DFT results

triclinic Sn<sub>2</sub>SiGeO<sub>8</sub> [#1]
functional: DFT-PBEsol
remark: doubtful: the cell and its end members may not have kept one structure
formation energy referenced to the P21 phases of SnSiO<sub>4</sub> and SnGeO<sub>4</sub>: 48.53 meV/atom